Within r2SCAN, against HSE06's band edges, Cd_i in Al2SiTe (I-42d) is found to have a donor transition level below the conduction band minimum of 0.57 eV and a depth of the defect's deepest level from the nearer band edge of 0.67 eV.
P_Si in SiO2 (Ibam) was studied in r2SCAN, against HSE06's band edges, where its donor transition level below the conduction band minimum equals 1.88 eV, its acceptor ionization energy equals 5.74 eV and its depth of the defect's deepest level from the nearer band edge equals 1.88 eV.
Within a hydrogen-like model (on r2SCAN's band mass), Al_i in magnesium tantalum nitride (MgTa2N4) (Cmcm) (remark: a hydrogen-like estimate) is found to have a donor transition level below the conduction band minimum of 0.00 eV and a depth of the defect's deepest level from the nearer band edge of 0.01 eV.
Within r2SCAN, against HSE06's band edges, Fe_Al in bismuth aluminum oxide (Bi2Al4O9) (Pbam) is found to have a donor transition level below the conduction band minimum of 3.36 eV, an acceptor ionization energy of 3.67 eV and a depth of the defect's deepest level from the nearer band edge of 0.73 eV.
Within r2SCAN, against HSE06's band edges, Mn_Mg in MgAl2SiN4 (Pmn21) is found to have a donor transition level below the conduction band minimum of 4.00 eV, an acceptor ionization energy of 5.52 eV and a depth of the defect's deepest level from the nearer band edge of 1.65 eV.
Within r2SCAN+rVV10, against HSE06's band edges, Ge_Te in ordered Cd0.2Zn0.8Te0.8Se0.2 (Imm2) is found to have a donor transition level below the conduction band minimum of 1.76 eV, an acceptor ionization energy of 0.65 eV and a depth of the defect's deepest level from the nearer band edge of 0.85 eV.
Within r2SCAN, against HSE06's band edges, N_O in yttrium iridium oxide (Y3IrO6) (R-3) is found to have a donor transition level below the conduction band minimum of 2.81 eV, a depth of the defect's deepest level from the nearer band edge of 1.57 eV and an EA − EV of the dopant of 1.57 eV.
Within r2SCAN, against HSE06's band edges, Se_i in zinc molybdenum oxide (Zn3Mo2O9) (P21/m) is found to have a donor transition level below the conduction band minimum of 2.75 eV, an acceptor ionization energy of 2.96 eV and a depth of the defect's deepest level from the nearer band edge of 1.74 eV.
Ti_Al in monoclinic AlNbO4 was studied in r2SCAN, against HSE06's band edges, where its donor transition level below the conduction band minimum equals 1.00 eV, its acceptor ionization energy equals 4.88 eV and its depth of the defect's deepest level from the nearer band edge equals 1.00 eV.
Within r2SCAN, against HSE06's band edges, As_S in Ag2HgSiSeS3 (Cm) is found to have a donor transition level below the conduction band minimum of 1.32 eV, an acceptor ionization energy of 0.85 eV and a depth of the defect's deepest level from the nearer band edge of 0.49 eV.
Within a hydrogen-like model (on r2SCAN's band mass), Al_i in scandium indium oxide (Sc2In4O9) (P-3c1) (remark: a hydrogen-like estimate) is found to have a donor transition level below the conduction band minimum of 0.02 eV and a depth of the defect's deepest level from the nearer band edge of 0.20 eV.
Ag_i in barium bismuth oxide (Ba2Bi2O5) (P21/c) was studied in r2SCAN, against HSE06's band edges, where its donor transition level below the conduction band minimum equals 0.49 eV, its depth of the defect's deepest level from the nearer band edge equals 0.49 eV and its acceptor ionization energy equals 2.45 eV.
Within r2SCAN+rVV10, against HSE06's band edges, Be_i in ordered CdTe0.875Se0.125 (F-43m) is found to have a donor transition level below the conduction band minimum of 0.05 eV.
V on Al's site in wurtzite AlN (P63mc) was studied in r2SCAN, against HSE06's band edges, where its donor transition level below the conduction band minimum equals 2.97 eV, its acceptor ionization energy equals 4.82 eV and its depth of the defect's deepest level from the nearer band edge equals 2.63 eV.
Cu_i in spinel Mg2GeO4 was studied in r2SCAN, against HSE06's band edges, where its donor transition level below the conduction band minimum equals 1.53 eV, its depth of the defect's deepest level from the nearer band edge equals 1.61 eV and its acceptor ionization energy equals 4.10 eV.
Within r2SCAN, against HSE06's band edges, Zr_Nb in tin niobium oxide (SnNbO4) (Cm) is found to have a donor transition level below the conduction band minimum of 0.81 eV, an acceptor ionization energy of 1.09 eV and a depth of the defect's deepest level from the nearer band edge of 0.81 eV.